First-principles data

compound; symmetry; case; functional; result
Ge2 Ir3 Si1 Ti3; P-62m; -; PET-MAD-S 1.6 (machine-learned potential); ΔHf -0.90 eV/atom
RbCuO2; C2/c; K substituting for Rb, 1 in 8; DFT-r2SCAN; "unit-cell parameter a 4.795 Å; b lattice parameter 11.84 Å; lattice parameter c 5.404 Å; mean dopant-site bond length (CN = 6) 2.828 Å; relative change in mean atomic volume -1.298 %"
Ca1 Fe2 Si2; I4/mmm; (101)-oriented surface, 10.8 Å thick film; DFT-PBEsol; "N(E) within ~0.2 eV of EF 0.735 states/eV per atom; spin polarization ratio near the Fermi energy -26.56 %; highest spin moment of any atom 1.366 μB"
Cu1 In1 O3; R3m; (11-20)-oriented surface, 6.8 Å thick film; PBEsol+DMFT; "long-time d-shell moment in the paramagnet (maximum over sites) 0.035 μB; maximum short-time (τ = 0) d-shell moment 0.892 μB"
Ga3AlN2Sb2; P1; neutral N vacancy (site 2 of 4), 32-atom cell, from the pure elements; DFT-PBEsol; formation energy 1.49 eV
Co1 Fe1 Rh2; I-4m2; V_{Rh}^{0} (site 2 of 2), 32 atoms/cell; DFT-PBEsol; "mean outward NN displacement Δr around the defect -0.056 Å; maximum displacement of a host atom from its unrelaxed position 0.096 Å"
Ca2 F1 N1; Fd-3m; (001)-oriented surface, 4.9 Å thick film; DFT-HSE06; calculated direct band gap 1.896 eV
Hf4NbMoC4N2; C2; -; AM05; N(E) within ~0.4 eV of EF 0.364 states/eV per atom
Al6 Co1 Ni1; R3m; (11-20)-oriented surface, 6.9 Å thick film; DFT-r2SCAN; "average nearest-neighbor distance 2.567 Å; slab thickness d between the centres of the outermost atoms 5.554 Å; minimum distance between any two atoms 2.301 Å"
Ba1 In1 Sr1; F-43m; (110)-oriented surface, 5.8 Å thick film; DFT-r2SCAN; surface energy 0.43 J m-2
W2MoVSe8; Pmm2; Nb substituting for W (site 2 of 2), 1 in 4; r2SCAN+rVV10; "unit-cell parameter a 3.328 Å; b lattice parameter 12.84 Å; lattice parameter c 5.777 Å; mean dopant-site bond length (CN = 6) 2.567 Å; relative change in mean atomic volume 0.641 %"
MnFe2PdNi2; P4/mmm; -; DFT-HSE06; calculated energy gap 0.00 eV
As1 B3 P2; P3m1; (11-20)-oriented surface, 9.8 Å thick film; DFT-PBEsol; surface energy 1.94 J m-2
Si4 Zr5; P6_3/mcm; -; DFT-PBEsol; N(E) within ~0.4 eV of EF 0.518 states/eV per atom
Au2Cu3; Immm; -; DFT-PBEsol; Debye temperature from elastic wave velocities 215.4 K
MgHf2Ti3Ni6; Immm; -; MACE-MPA-0 (machine-learned potential); bulk modulus B 124 GPa